DFT results

DFT-PBEsol predicts that CsAgSiAs2 (space group C2/m) has a calculated widest gap near the Fermi level of 0.468 eV and a calculated gap between filled and empty levels of 0.468 eV. DFT (LDA) predicts that the neutral La vacancy (6-fold site) in La2CN3Cl (space group Cmmm) (28-atom simulation cell) (remark: doubtful) has a calculated widest gap near the Fermi level of 1.175 eV. RS-DDH gives a neutral S vacancy (site 2 of 4) in Mg2Zn3S4Se (space group Cm) (30-atom cell) a calculated widest gap near the Fermi level of 3.428 eV and a calculated gap between filled and empty levels of 3.428 eV. DFT-HSE06 predicts that Ir-site Sb in IrN2 (iridium pernitride) (space group P21/c) (1-in-16 replacement) has a calculated widest gap near the Fermi level of 0.805 eV and a calculated gap between filled and empty levels of 0.805 eV. In experiments on undoped SrCu2O2 (tetragonal, I41/amd), the optical gap is 3.3 eV (direct, approximate). HISS predicts that Pt substituting for Cu in SrCu2O2 (space group I41/amd) (1 in 12) has a calculated widest gap near the Fermi level of 1.447 eV, a calculated gap between filled and empty levels of 1.201 eV, a net spin moment of the cell of 1 μB and a largest spin moment on one atom of 0.331 μB. DFT-r2SCAN gives S-site Se (site 4 of 4) in Cd3S2Te (space group Cm) (1-in-12 replacement) a calculated widest gap near the Fermi level of 1.052 eV and a calculated gap between filled and empty levels of 1.052 eV. DFT-PBEsol predicts that Rb-site K (4-fold site) in Rb2PdO2 (rubidium palladium oxide) (space group Cmc21) (1-in-12 replacement) has a calculated widest gap near the Fermi level of 1.209 eV and a calculated gap between filled and empty levels of 1.209 eV. DFT-r2SCAN gives the neutral O vacancy (next to 2 Al, 1 Ga and 1 Mg) in MgZnGa2Al2O8 (space group Imm2) (28-atom simulation cell) a calculated widest gap near the Fermi level of 2.849 eV and a calculated gap between filled and empty levels of 2.849 eV. DFT-HSE06 predicts that P-site Sn (site 6 of 6) in In4Ga3P6As (space group Imm2) (1-in-12 replacement) has a calculated widest gap near the Fermi level of 0.507 eV and a calculated gap between filled and empty levels of 0.000 eV. DFT-HSE06 gives Sb substituting for Se (site 2 of 2) in Ge6S3Se2Te (space group Cm) (1 in 6) a calculated widest gap near the Fermi level of 0.207 eV and a calculated gap between filled and empty levels of 0.000 eV. DFT-PBEsol gives the neutral Se vacancy in HgGa2Se2Te2 (space group C2) (35-atom simulation cell) a calculated widest gap near the Fermi level of 0.891 eV and a calculated gap between filled and empty levels of 0.891 eV. DFT-HSE06 gives MnHfF6 (space group R-3) a calculated widest gap near the Fermi level of 5.934 eV, a calculated gap between filled and empty levels of 5.934 eV and a largest spin moment on one atom of 4.492 μB.